Calculated properties

compound; symmetry; functional; volume [Å³ per atom]
Zn2Cd2SSe2Te; Amm2; PBEsol; 26
MnCrTa2; Fm-3m, #225; SCAN; 14